Relaxed structures from a DFT study of Ga at the Σ3 (112)[1-10] symmetric tilt grain boundary in fcc Al

They can include metastable forms and reference structures, such as a clean host or a free molecule. Learned potentials proposed many of the starting structures, and made any amorphous part.

A slab (Al127Ga), relaxed in r2SCAN with the first 16 atoms held:
128
Lattice="5.6493 6.9189 0 -5.6493 6.9189 0 0 0 38.37" pbc="T T F"
Al -4.946 6.521 17.915
Al -2.121 6.521 17.915
Al 0.703 6.521 17.915
Al 3.528 6.521 17.915
Al -0.709 1.93 18.584
Al -3.533 8.849 18.584
Al -0.709 8.849 18.584
Al 2.116 8.849 18.584
Al -3.533 4.887 19.699
Al -0.709 4.887 19.699
Al 2.116 4.887 19.699
Al -0.709 11.806 19.699
Al -2.121 2.717 20.74
Al 0.703 2.718 20.74
Al -2.121 9.636 20.74
Al 0.703 9.636 20.74
Al 0.727 1.977 6.456
Al -2.098 8.896 6.457
Al 0.727 8.896 6.457
Al 3.552 8.895 6.457
Al -0.686 4.236 7.236
Al 2.139 4.236 7.236
Al -0.686 11.155 7.237
Al 2.139 11.154 7.237
Al -4.926 6.54 7.936
Al -2.101 6.539 7.936
Al 0.724 6.54 7.936
Al 3.548 6.54 7.936
Al -0.684 1.941 8.887
Al -3.509 8.86 8.886
Al -0.684 8.86 8.887
Al 2.141 8.86 8.887
Al -2.099 4.249 9.699
Al 0.726 4.249 9.699
Al -2.098 11.168 9.699
Al 0.726 11.168 9.699
Al -3.514 6.56 10.459
Al -0.69 6.559 10.459
Al 2.135 6.56 10.459
Al 4.96 6.56 10.459
Al 0.721 1.938 11.304
Al -2.104 8.857 11.303
Al 0.721 8.857 11.304
Al 3.545 8.857 11.304
Al -0.699 4.255 12.122
Al 2.126 4.255 12.122
Al -0.699 11.174 12.121
Al 2.126 11.174 12.122
Al -4.938 6.555 12.931
Al -2.114 6.555 12.93
Al 0.711 6.555 12.93
Al 3.535 6.555 12.931
Al -0.701 1.936 13.746
Al -3.526 8.855 13.746
Al -0.701 8.855 13.745
Al 2.123 8.855 13.746
Al -2.117 4.242 14.562
Al 0.708 4.242 14.562
Al -2.116 11.161 14.562
Al 0.708 11.161 14.562
Al -3.531 6.544 15.405
Al -0.706 6.544 15.405
Al 2.119 6.544 15.405
Al 4.944 6.544 15.405
Al 0.705 1.929 16.171
Al -2.12 8.847 16.171
Al 0.705 8.847 16.171
Al 3.53 8.848 16.171
Al -0.703 4.227 16.99
Al 2.121 4.227 16.989
Al -0.703 11.146 16.989
Al 2.121 11.146 16.989
Al -3.533 7.294 21.242
Al -0.708 7.294 21.241
Al 2.117 7.295 21.242
Al 4.941 7.295 21.242
Al -2.124 5.055 22.189
Al 0.701 5.055 22.188
Al 3.526 5.055 22.189
Al 0.701 11.974 22.189
Al -0.708 2.736 23.099
Al 2.116 2.735 23.098
Al -0.708 9.654 23.098
Al 2.117 9.654 23.098
Al -4.944 7.348 23.783
Al -2.119 7.349 23.783
Al 0.706 7.348 23.782
Al 3.53 7.348 23.784
Al -3.529 5.061 24.642
Al -0.704 5.061 24.642
Al 2.12 5.061 24.642
Al -0.705 11.979 24.642
Al -2.116 2.752 25.512
Al 0.708 2.752 25.511
Al -2.116 9.672 25.51
Al 0.709 9.671 25.511
Al -3.525 7.371 26.263
Al -0.7 7.371 26.264
Al 2.124 7.371 26.266
Al 4.949 7.37 26.266
Al -2.105 5.058 27.092
Al 0.72 5.059 27.092
Al 3.545 5.058 27.095
Al 0.72 11.977 27.093
Al -0.693 2.758 27.961
Al 2.133 2.758 27.962
Al -0.693 9.678 27.962
Al 2.131 9.677 27.961
Al -4.924 7.367 28.702
Al -2.099 7.371 28.698
Al 0.725 7.368 28.701
Al 3.55 7.366 28.701
Al -3.505 5.057 29.51
Al -0.684 5.057 29.51
Al 2.142 5.057 29.515
Al -0.684 11.975 29.515
Al -2.103 2.728 30.485
Al 0.721 2.739 30.483
Al -2.103 9.676 30.488
Al 0.722 9.659 30.485
Al 2.135 7.344 31.154
Al 4.968 7.343 31.155
Al -3.505 7.36 31.153
Al -0.689 7.359 31.152
Al -2.096 5.096 31.942
Al 0.715 5.093 31.941
Al 0.744 12.013 31.942
Ga 3.553 5.092 31.995

A slab (Al127Ga), relaxed in r2SCAN with the first 16 atoms held:
128
Lattice="5.6493 6.9189 0 -5.6493 6.9189 0 0 0 38.37" pbc="T T F"
Al -4.946 6.521 17.915
Al -2.121 6.521 17.915
Al 0.703 6.521 17.915
Al 3.528 6.521 17.915
Al -0.709 1.93 18.584
Al -3.533 8.849 18.584
Al -0.709 8.849 18.584
Al 2.116 8.849 18.584
Al -3.533 4.887 19.699
Al -0.709 4.887 19.699
Al 2.116 4.887 19.699
Al -0.709 11.806 19.699
Al -2.121 2.717 20.74
Al 0.703 2.718 20.74
Al -2.121 9.636 20.74
Al 0.703 9.636 20.74
Al 0.727 1.974 6.457
Al -2.098 8.893 6.457
Al 0.727 8.893 6.457
Al 3.552 8.893 6.457
Al -0.686 4.233 7.237
Al 2.139 4.233 7.237
Al -0.686 11.152 7.236
Al 2.139 11.152 7.236
Al -4.926 6.537 7.936
Al -2.101 6.537 7.936
Al 0.723 6.537 7.936
Al 3.548 6.537 7.936
Al -0.684 1.939 8.887
Al -3.509 8.858 8.887
Al -0.684 8.858 8.887
Al 2.141 8.858 8.887
Al -2.099 4.247 9.698
Al 0.726 4.247 9.699
Al -2.099 11.166 9.698
Al 0.726 11.166 9.698
Al -3.515 6.558 10.459
Al -0.69 6.558 10.459
Al 2.135 6.558 10.459
Al 4.959 6.558 10.459
Al 0.721 1.937 11.304
Al -2.104 8.856 11.303
Al 0.721 8.856 11.303
Al 3.545 8.856 11.304
Al -0.699 4.254 12.121
Al 2.126 4.254 12.121
Al -0.699 11.173 12.121
Al 2.126 11.173 12.121
Al -4.939 6.554 12.931
Al -2.114 6.554 12.93
Al 0.711 6.554 12.93
Al 3.535 6.554 12.93
Al -0.701 1.935 13.746
Al -3.526 8.854 13.746
Al -0.702 8.854 13.746
Al 2.123 8.854 13.746
Al -2.117 4.241 14.562
Al 0.708 4.241 14.562
Al -2.117 11.16 14.562
Al 0.708 11.16 14.562
Al -3.531 6.543 15.404
Al -0.706 6.543 15.405
Al 2.119 6.543 15.404
Al 4.944 6.543 15.404
Al 0.705 1.928 16.171
Al -2.12 8.847 16.171
Al 0.705 8.847 16.171
Al 3.529 8.847 16.171
Al -0.703 4.226 16.989
Al 2.121 4.226 16.989
Al -0.704 11.146 16.989
Al 2.12 11.146 16.99
Al -3.533 7.294 21.243
Al -0.707 7.294 21.244
Al 2.117 7.294 21.242
Al 4.941 7.294 21.242
Al -2.123 5.055 22.189
Al 0.701 5.055 22.189
Al 3.527 5.055 22.189
Al 0.701 11.974 22.189
Al -0.708 2.737 23.098
Al 2.117 2.737 23.099
Al -0.708 9.655 23.099
Al 2.116 9.655 23.098
Al -4.943 7.349 23.783
Al -2.118 7.35 23.783
Al 0.705 7.349 23.783
Al 3.53 7.349 23.784
Al -3.53 5.061 24.642
Al -0.704 5.062 24.641
Al 2.12 5.062 24.642
Al -0.705 11.981 24.643
Al -2.117 2.754 25.509
Al 0.709 2.755 25.509
Al -2.115 9.673 25.513
Al 0.708 9.673 25.512
Al -3.525 7.372 26.264
Al -0.7 7.371 26.267
Al 2.124 7.372 26.265
Al 4.949 7.372 26.263
Al -2.106 5.061 27.093
Al 0.719 5.062 27.093
Al 3.543 5.059 27.096
Al 0.72 11.978 27.096
Al -0.693 2.763 27.955
Al 2.131 2.76 27.958
Al -0.693 9.676 27.966
Al 2.131 9.679 27.959
Al -4.926 7.37 28.696
Al -2.097 7.371 28.706
Al 0.722 7.37 28.704
Al 3.551 7.37 28.695
Al -3.504 5.061 29.513
Al -0.682 5.066 29.513
Al 2.137 5.061 29.513
Al -0.683 11.975 29.517
Al -2.1 2.741 30.473
Al 0.717 2.741 30.472
Al -2.115 9.666 30.48
Al 0.731 9.665 30.482
Al 4.965 7.349 31.149
Al -3.522 7.355 31.149
Al 2.153 7.355 31.149
Ga -0.681 7.386 31.217
Al -2.088 5.094 31.952
Al 0.722 5.092 31.953
Al 3.548 5.096 31.953
Al 0.734 12.015 31.953
